r²SCAN predicts that LaNi2Cu2 [I4/mmm] has a ⟨ε_2^inter⟩ (800–2500 nm) of 34.
r2SCAN+rVV10 gives Ta2RhSe6 [C2/m] a ⟨ε_2^inter⟩ (800–2500 nm) of 7.1.
r²SCAN gives LiNiH3 [Pm-3m] a ⟨ε_2^inter⟩ (800–2500 nm) of 7.4.
r²SCAN predicts that YRuIr2B [P4/mmm] has a ⟨ε_2^inter⟩ (800–2500 nm) of 21.
r²SCAN gives Ca3Ni2P3 [Cmcm] a ⟨ε_2^inter⟩ (800–2500 nm) of 12.
r²SCAN predicts that Ba3Cu2P4 [C2/m] has a ⟨ε_2^inter⟩ (800–2500 nm) of 12.
r²SCAN gives TiTa3In2C2 [P3m1] a ⟨ε_2^inter⟩ (800–2500 nm) of 29.
r²SCAN gives Ti2Al3 [P4/m] a ⟨ε_2^inter⟩ (800–2500 nm) of 37.